{"formula": "MgLaSn", "sg": "P4/nmm", "xc": "r²SCAN-L", "density of states within about 0.2 eV of the Fermi level [states/eV per atom]": 0.910}
{"formula": "RbMg4P2As", "sg": "No. 123", "xc": "PET-OMat-S+D3(BJ) (machine-learned potential)", "formation energy [eV/atom]": -0.63}